First-principles data

compound & space group & system & theory & result \\
\hline
LaCoGe & P4/nmm, No. 129 & opposite spins on successive (110) layers & r2SCAN & computed E_g 0.00 eV \\
Nb6GaCo & Pm-3, No. 200 & - & PBEsol+SOC & electronic DOS in a window of about ±0.2 eV centered on the Fermi energy 1.212 states/eV per atom; highest spin magnetic moment among all atomic sites 0.467 Bohr magnetons; maximum absolute local orbital moment 0.033 Bohr magnetons \\